* TiSi (Cmmm): GGA-PBE density of states within about 0.2 eV of the Fermi level 0.570 states/eV per atom, mean Fermi velocity 4.671 10⁵ m/s